- W₃MoTe₃Se₅ (space group Pm): DFT-LDA (remark: doubtful: it includes the strain energy of another functional's geometry) energy of mixing from W3MoTe8 and W3MoSe8 in the Pm structure -6.590 meV/atom